1. Br/Si(100) at a coverage of 6.8 nm⁻² (substrate initially bare with p(2×2) buckled dimers), recoil ejection of Br from the surface, Br recoil perpendicular to and away from the surface, outermost site, 1 Br–Si surface bond, cell area 1.18 nm², 0 K: r2SCAN+rVV10 on r2SCAN geometries (remark: the same calculation in r2SCAN missed its lab check on differences between elements' cohesive energies) unrelaxed removal energy of neutral Br (all atoms fixed) 3.69 eV
2. β-Si3N4(0001) with 6.0 F and 6.0 NH per nm², recoil ejection of SiF from the surface, entire SiF fragment knocked perpendicularly away from the surface, initially held by 3 Si–N bonds with its Si atom 1.28 Å lower than the highest atom, lateral cell area 1.50 nm², 0 K: HSE06 on r2SCAN geometries (remark: not checked against measurements) single-point removal energy of neutral SiF with no geometry optimization 13.37 eV
3. amorphous SiO2 with 4.1 Si-CH3 per nm², recoil ejection of O from the surface, primary knock-on atom O, 1.86 Å deeper than the outermost atom, 2 O–Si bonds to the slab, directed along the normal toward vacuum, 1.45 nm² cell, 0 K: HSE06 on r2SCAN geometries (remark: not checked against measurements; a learned potential made the glass) unrelaxed removal energy of neutral O (all atoms fixed) 8.85 eV
4. hydrogen-terminated Si₀.₅Ge₀.₅ (100)-(2×1) with singly capped dimer atoms, modified by adding 3.3 × 10¹⁴ cm⁻² of HCl, recoil ejection of GeH2 from the surface, recoil group: whole GeH₂, direction: outward normal, Ge-Ge bonds to surface: 2, depth of group's Ge below highest atom: 3.37 Å, cell: 1.22 nm², temperature: 0 K: DFT-r2SCAN (remark: not checked against measurements) single-point removal energy of neutral GeH₂ with no geometry optimization 4.26 eV
5. initially bare Ru(0001), then modified (added Cl: 7.9 per nm²), recoil ejection of Cl from the surface, kick along the outward normal to the Cl atom, which has 3 Cl-Ru bonds to the surface and is outermost, 0.76 nm² cell at 0 K: DFT-r2SCAN (remark: this method missed its lab check on differences between elements' cohesive energies) unrelaxed removal energy of neutral Cl (all atoms fixed) 3.22 eV
6. initially bare TiN(100), then modified (N replaced by 2 O: 2.8 per nm²), recoil ejection of TiO from the surface, kick along the outward normal to the group TiO as a whole, which has 3 Ti-N and 2 Ti-O bonds to the surface and whose Ti lies 1.64 Å below the highest atom, 0.71 nm² cell at 0 K: PBEsol on r2SCAN geometries (remark: not checked against measurements) single-point removal energy of neutral TiO with no geometry optimization 7.38 eV
7. rearranged form of bare monoclinic HfO2(001), recoil ejection of O from the surface, kick 25° from the outward normal at a random open azimuth to the O atom, which has 2 O-Hf bonds to the surface and is outermost, 1.06 nm² cell at 0 K: RPBE on r2SCAN geometries (remark: not checked against measurements) unrelaxed removal energy of neutral O (all atoms fixed) 9.10 eV
8. monolayer of WSe2, recoil ejection of Se from the surface, kick along the outward normal to the Se atom, which has 3 Se-W bonds to the surface and is outermost, 1.51 nm² cell at 0 K: DFT-r2SCAN (remark: not checked against measurements) unrelaxed removal energy of neutral Se (all atoms fixed) 5.82 eV
9. bare amorphous InGaZnO4, recoil ejection of O from the surface, kick along the outward normal to the O atom, which has 1 O-In and 1 O-Ga bonds to the surface and is outermost, 1.16 nm² cell at 0 K: DFT-r2SCAN (remark: not checked against measurements; a learned potential made the glass) unrelaxed removal energy of neutral O (all atoms fixed) 5.57 eV
10. (110)-oriented molybdenum with 4.8 × 10¹⁴ bromine atoms/cm² added to its bare surface, recoil ejection of Br from the surface, outermost Br atom with 3 Br-Mo bonds to the surface, recoil along the outward surface normal, 0.84 nm² cell, 0 K: PBEsol on r2SCAN geometries (remark: the same calculation in r2SCAN missed its lab check on differences between elements' cohesive energies) unrelaxed removal energy of neutral Br (all atoms fixed) 4.35 eV